| compound | symmetry | case | theory | HSE06-D4 adsorption energy of CO [eV] |
|---|---|---|---|---|
| Ti(CO3)2 | P21/c | (001) surface | the study of adsorption in HSE06+D4 (starting from r²SCAN's structures) | -0.21 |
| tetragonal SnBeAg₂Te₄(001) surface | I4̄2m, No. 121 | - | the study of adsorption in HSE06+D4 (starting from r²SCAN's structures) | -0.29 |